| Compound | Symmetry | System | Theory | Remark | log₁₀(Dd / cm² s⁻¹) of the defect itself at 300 °C, perpendicular to the c axis |
|---|---|---|---|---|---|
| Al5Mo | R-3c | V_AlV_Mo | PBEsol + transition-state theory with r²SCAN vibrations | the same calculation in r2SCAN missed its lab check on diffusion in compounds; a lower path may exist | -31.6 |